Simulation summary

## bond-breaking attack by two HF on the Si–C bond of the low-k SiOCH model cluster Si(OSiH3)2(OH)–CH3 in water, 3 more waters included explicitly, 1 mol dm⁻³ etchant with its components already associated, proceeds associatively
B3LYP-D4/C-PCM results
remark: this method missed its lab check
Gibbs energy rise at 25 °C (between the two points that set ωB97M-V's barrier): 192.0 kJ/mol

## aqueous oxidation of the Si-P bond of SiH2(OH)-PH2 (a cluster model of phosphorus-doped silicon) by H2O2 with NH3, multi-step oxidation pathway, 3 extra explicit waters, 1 mol L⁻¹ pre-associated etchant
B3LYP-D4/C-PCM results
remark: this method missed its lab check
Gibbs energy rise at 25 °C (between the two points that set ωB97M-V's barrier): 49.8 kJ/mol

## Ge(OH)F2-OSiH3 + H2O (aqueous Ge–O cleavage, SiGe oxide cluster model), +3 explicit H2O, pure H2O, associative
B3LYP-D4/C-PCM results
remark: this method missed its lab check
Gibbs energy rise at 25 °C (between the two points that set ωB97M-V's barrier): 33.1 kJ/mol

## H3O⁺ attack on SiH(SiH3)F-SiH3 (a molecular model of silicon) in water with hydrolysis of the Si–Si bond, associative attack at 1 molar etchant, with 3 more water molecules included explicitly
B3LYP-D4/C-PCM results
remark: this method missed its lab check; probably too high, as the hydronium must stay beside the bond
Gibbs energy rise at 25 °C (between the two points that set ωB97M-V's barrier): 173.2 kJ/mol

## cleavage of the Si-H bond of SiH(GeH3)2-H (a cluster model of SiGe) by OH⁻ with N(CH3)4⁺ in aqueous solution, 3 more waters included explicitly, 1 mol dm⁻³ etchant with its components already associated, proceeds associatively
B3LYP-D4/C-PCM results
remark: this method missed its lab check; rough, as its top isn't a saddle
Gibbs energy rise at 25 °C (between the two points that set ωB97M-V's barrier): 88.9 kJ/mol

## the aqueous cleavage of the In-O bond of InCl2(H2O)-OIn(OH)2(H2O) (a cluster model of In2O3) by HF, 3 further explicit waters, etchant at 1 mol/L, a path on which the metal first binds the new group
B3LYP-D4/C-PCM results
remark: this method missed its lab check; the metal has fewer neighbors than in many solids, so may react far more easily than its film; the metal may hold too few waters; ωB97M-V's barriers on metals are below measured ones; forms with a further bridge, which can be much lower, were left out
Gibbs energy rise at 25 °C (between the two points that set ωB97M-V's barrier): 31.9 kJ/mol

## aqueous-phase oxidation of GeH2(SiH3)-SiH3 (a model cluster for SiGe) with Br2 at the Ge-Si bond, +3 explicit H2O, 1 M etchant, 1-step oxidation
B3LYP-D4/C-PCM results
remark: this method missed its lab check; ωB97M-V's barriers for Ge and SiGe are far above those from measured etch rates
Gibbs energy rise at 25 °C (between the two points that set ωB97M-V's barrier): 83.4 kJ/mol

## Si(NHSiH3)2(NH2)-NH2 + 2 HF reaction in water (Si–N cleavage, silicon nitride cluster model), 3 more waters included explicitly, 1 mol dm⁻³ etchant with its components already associated, proceeds associatively
B3LYP-D4/C-PCM results
remark: this method missed its lab check; ωB97M-V's Si-N barriers are far below those from measured etch rates
Gibbs energy rise at 25 °C (between the two points that set ωB97M-V's barrier): 32.8 kJ/mol

## aqueous cleavage of the Si-Ge bond of SiH2-Ge on an edge of a ten-atom cage cut from silicon and capped with H, as on a (100) face, with Si elsewhere (a cluster model of SiGe) by HF, associative attack at 1 molar etchant, with 3 more water molecules included explicitly
B3LYP-D4/C-PCM results
remark: this method missed its lab check; rough, as its top isn't a saddle; ωB97M-V's barriers for Ge and SiGe are far above those from measured etch rates
Gibbs energy rise at 25 °C (between the two points that set ωB97M-V's barrier): 117.8 kJ/mol

## the aqueous cleavage of the Si-Si bond of SiF-Si at a corner of a ten-atom cage cut from silicon and capped with H, as on a (111) face (a cluster model of silicon) by acid hydrolysis with H3O⁺, 3 further explicit waters, etchant at 1 mol/L, associative path
B3LYP-D4/C-PCM results
remark: this method missed its lab check; rough, as its top isn't a saddle; a lower path may exist; probably too high, as the hydronium must stay beside the bond
Gibbs energy rise at 25 °C (between the two points that set ωB97M-V's barrier): 180.7 kJ/mol

## the aqueous cleavage of the Si-N bond of SiF3-NHSiH3 (a cluster model of silicon nitride) by OH⁻, 2 further explicit waters, etchant at 1 mol/L, associative path
B3LYP-D4/C-PCM results
remark: this method missed its lab check; ωB97M-V's Si-N barriers are far below those from measured etch rates
Gibbs energy rise at 25 °C (between the two points that set ωB97M-V's barrier): 60.8 kJ/mol

## hydrolytic Si–N scission by the acid H3O⁺(aq) in a Si(NH2)2(OH)-NHSiH3 cluster representing silicon nitride, 1 further explicit water, etchant at 1 mol/L, associative path
B3LYP-D4/C-PCM results
remark: this method missed its lab check; probably overstates the barrier, as another protonated group would leave first; with so few waters the barrier may be far off; ωB97M-V's Si-N barriers are far below those from measured etch rates
Gibbs energy rise at 25 °C (between the two points that set ωB97M-V's barrier): 89.3 kJ/mol

## the aqueous cleavage of the Si-O bond of Si(CH3)2-O in the ring Si(CH3)2O(SiH2O)3 (a cluster model of a low-k organosilicate) by HF with H3O⁺, 3 further explicit waters, etchant at 1 mol/L, its parts already together, direct path with no adduct
B3LYP-D4/C-PCM results
remark: this method missed its lab check
Gibbs energy rise at 25 °C (between the two points that set ωB97M-V's barrier): 99.2 kJ/mol

## Si–Ge bond oxidation reaction between SiH2(OH)-GeH3 (cluster representation of SiGe) and the aqueous H2O2/NH3 system, multi-step oxidation pathway, 3 extra explicit waters, 1 mol L⁻¹ pre-associated etchant
B3LYP-D4/C-PCM results
remark: this method missed its lab check; ωB97M-V's barriers for Ge and SiGe are far above those from measured etch rates
Gibbs energy rise at 25 °C (between the two points that set ωB97M-V's barrier): 43.3 kJ/mol

## Si–N bond cleavage in the silicon nitride cluster model Si(NHSiH3)(NH2)2-NH2 by HF with HCl in aqueous solution, 3 more waters included explicitly, 1 mol dm⁻³ etchant with its components already associated, proceeds associatively
B3LYP-D4/C-PCM results
remark: this method missed its lab check; ωB97M-V's Si-N barriers are far below those from measured etch rates
Gibbs energy rise at 25 °C (between the two points that set ωB97M-V's barrier): 27.3 kJ/mol

## aqueous oxidation of the Si-Si bond of Si(OH)-Si at a corner of a ten-atom cage cut from silicon and capped with H, as on a (111) face (a cluster model of silicon) by H2SO5, multi-step oxidation pathway, 3 extra explicit waters, 1 mol L⁻¹ pre-associated etchant
B3LYP-D4/C-PCM results
remark: this method missed its lab check
Gibbs energy rise at 25 °C (between the two points that set ωB97M-V's barrier): 84.7 kJ/mol

## acid hydrolysis of the Mo–O bond in the MoO3 cluster model MoO2(OH)-OMoO2OH by aqueous H3O⁺, with 2 extra water molecules treated explicitly, 1 mol L⁻¹ etchant, via hydrolysis
B3LYP-D4/C-PCM results
remark: this method missed its lab check; the metal has fewer neighbors than in many solids, so may react far more easily than its film; the metal may hold too few waters; ωB97M-V's barriers on metals are below measured ones; forms with a further bridge, which can be much lower, were left out
Gibbs energy rise at 25 °C (between the two points that set ωB97M-V's barrier): 70.5 kJ/mol

## the aqueous cleavage of the Ti-O bond of Ti(OSiH3)2(OH)-OSiH3 (a cluster model of a silicate of Ti) by water, 3 further explicit waters, in pure water, hydrolysis
B3LYP-D4/C-PCM results
remark: this method missed its lab check; the metal has fewer neighbors than in many solids, so may react far more easily than its film; the metal may hold too few waters; ωB97M-V's barriers on metals are below measured ones; forms with a further bridge, which can be much lower, were left out
Gibbs energy rise at 25 °C (between the two points that set ωB97M-V's barrier): 52.1 kJ/mol

## aqueous cleavage of the Si-O bond of Si(C(CH3)3)(CH3)2-OSiH3 (a cluster model of a silylated oxide or low-k film) by acid hydrolysis with H3O⁺, direct reaction in 1 M etchant without forming an adduct, 3 extra explicit solvent waters
B3LYP-D4/C-PCM results
remark: this method missed its lab check; probably too high, as the hydronium must stay beside the bond
Gibbs energy rise at 25 °C (between the two points that set ωB97M-V's barrier): 124.7 kJ/mol

## aqueous cleavage of the Ge-O bond of Ge(GeH3)3-OGeH3 (a cluster model of germanium's native oxide) by H2O2 (keeping its O-O bond), direct reaction in 1 M etchant without forming an adduct, 3 extra explicit solvent waters
B3LYP-D4/C-PCM results
remark: this method missed its lab check; rough, as its top isn't a saddle
Gibbs energy rise at 25 °C (between the two points that set ωB97M-V's barrier): 96.1 kJ/mol

## cleavage of the Si–O bond by aqueous F⁻ in the Si(OH)2F-OSi(OH)3 cluster model of SiO2, associative attack at 1 molar etchant, with 2 more water molecules included explicitly
B3LYP-D4/C-PCM results
remark: this method missed its lab check
Gibbs energy rise at 25 °C (between the two points that set ωB97M-V's barrier): 56.4 kJ/mol

## Ge–Si bond cleavage in GeH3-SiH3 (SiGe cluster model) by OH⁻ and N(CH3)4⁺ in aqueous solution, extra explicit H2O: 3, etchant: 1 mol/L, preassociated, pathway: direct, no adduct
B3LYP-D4/C-PCM results
remark: this method missed its lab check; ωB97M-V's barriers for Ge and SiGe are far above those from measured etch rates
Gibbs energy rise at 25 °C (between the two points that set ωB97M-V's barrier): 111.0 kJ/mol

## oxidative reaction of H2SO5 with the Ge–H bond of Ge(SiH3)3–H (a molecular model of SiGe) in aqueous medium, 1 mol dm⁻³ preassociated etchant, 3 further water molecules treated explicitly, oxidation in one elementary step
B3LYP-D4/C-PCM results
remark: this method missed its lab check; B3LYP-D4 and ωB97M-V disagree, so the saddle may be misplaced; ωB97M-V's barriers for Ge and SiGe are far above those from measured etch rates
Gibbs energy rise at 25 °C (between the two points that set ωB97M-V's barrier): 86.7 kJ/mol